nitrided SiO₂ on Si₀.₇₅Ge₀.₂₅(110) strained in-plane to match Si, O atom (bonded to 2 Si at 1.61 to 1.66 Å with an angle of 145°; 3.4 Å from the defect's centre; 0.5 Å into the amorphous SiO2 from the interface) at a Si dangling bond (backed by two Si and one Ge) (charge 0; spin moment 1 μB; 1.0 Å into the Si0.75Ge0.25 from the interface) in a stack / DFT-HSE06 (remark: one small model of the interface) / ground-state intrinsic atomic orbital (IAO) charge on the oxygen atom -0.89 e
amorphous HfO₂ film on amorphous InGaZn₄O₇, O atom (bonded to 1 H at 0.99 Å and 3 Hf at 2.14 to 2.40 Å; bonded to the added H; 2.6 Å into the amorphous HfO2 from the interface) at interstitial H (charge +1; 1.8 Å into the amorphous HfO2 from the interface) in a stack / DFT-HSE06 (remark: one small model of the interface) / ground-state intrinsic atomic orbital (IAO) charge on the oxygen atom -0.77 e
amorphous HfO₂ film on amorphous SiO₂, O atom (bonded to 1 Si at 1.62 Å and 1 Hf at 1.96 Å with an angle of 141°; 3.8 Å from the defect's centre; 0.7 Å into the amorphous SiO2 from the interface) at interstitial O (charge -2; 1.1 Å into the amorphous HfO2 from the interface) in a stack / DFT-HSE06 (remark: one small model of the interface) / ground-state intrinsic atomic orbital (IAO) charge on the oxygen atom -0.83 e
amorphous Al₂O₃ layer on beta-Ga₂O₃(-201), O atom (bonded to 3 Al at 1.74 to 1.90 Å; 2.6 Å from the defect's centre; 4.7 Å into the amorphous Al2O3 from the other interface) at an O vacancy (charge +2; 5.4 Å into the amorphous Al2O3 from the interface) in a stack / DFT-HSE06 (remark: one small model of the interface; the glass has partly ordered; includes a wider rearrangement of the stack; atoms move off their sites) / ground-state intrinsic atomic orbital (IAO) charge on the oxygen atom -0.91 e
HfO₂/SiO₂ bilayer on (001)-oriented Si₀.₇₅Ge₀.₂₅ epitaxially strained to the Si lattice, O atom (bonded to 2 Si at 1.61 to 1.64 Å with an angle of 141°; 4.1 Å from the defect's centre; 0.8 Å into the amorphous SiO2 from the Si0.75Ge0.25/SiO2 interface at the channel's lower face) at a Si dangling bond (backed by two Ge and one Si) with added Cl (charge 0; 0.1 Å into the Si0.75Ge0.25 from the Si0.75Ge0.25/SiO2 interface at the channel's lower face) in a stack / DFT-HSE06 (remark: one small model of the interface; the alloy is an ordered stand-in) / ground-state intrinsic atomic orbital (IAO) charge on the oxygen atom -0.90 e
o-Hf₀.₅Zr₀.₅O₂(100) on a-SiO₂, O atom (bonded to 1 H at 0.98 Å, 1 Si at 1.67 Å and 1 Hf at 2.35 Å; bonded to the added H; 0.5 Å into the amorphous SiO2 from the interface) at an O vacancy with added 2 H (charge +4; 0.7 Å into the amorphous SiO2 from the interface) in a stack / DFT-HSE06 (remark: one small model of the interface; the alloy is an ordered stand-in; the passivant doesn't stay bonded at the defect) / ground-state intrinsic atomic orbital (IAO) charge on the oxygen atom -0.79 e
amorphous HfO₂ film on amorphous InGaZnO₄, O atom (bonded to 3 Hf at 2.00 to 2.28 Å; 2.4 Å from the defect's centre; 4.5 Å into the amorphous HfO2 from the interface) at an O vacancy (charge +2; 3.7 Å into the amorphous HfO2 from the interface) in a stack / DFT-HSE06 (remark: one small model of the interface; includes a wider rearrangement of the stack) / ground-state intrinsic atomic orbital (IAO) charge on the oxygen atom -0.79 e